With r2SCAN+SOC, we obtain for In5AlP6 in P3m1 an electron effective mass of 0.11 m0. With rVV10, we obtain for Ga2AlB2N5 in Imm2 an electron effective mass of 0.46 m0. Calculations on Mg4GaNbO8 in F-43m with r2SCAN (remark: doubtful) yield an electron effective mass of 2.98 m0. Calculations on HgV2O6 in C2/m with MVS (remark: doubtful) yield an electron effective mass of 4.86 m0. Calculations on CsZnSb in P63/mmc with r2SCAN (remark: doubtful) yield an electron effective mass of 0.37 m0. Calculations on SrCd2F6 in P-31m with optB88-vdW yield an electron effective mass of 0.55 m0. With PBEsol, we obtain for InAlN2 in P3m1 an electron effective mass of 0.14 m0. Calculations on Na3LiSr2Se4 in Cm with r2SCAN yield an electron effective mass of 0.25 m0. Calculations on TiAuAl in F-43m with PBEsol yield an electron effective mass of 0.59 m0. With HLE17, we obtain for KBeP in P-6m2 an electron effective mass of 0.60 m0. With HSE03, we obtain for LiNbOsPb in F-43m an electron effective mass of 0.44 m0. With AM05, we obtain for Ga4BP5 in I-4m2 an electron effective mass of 0.35 m0.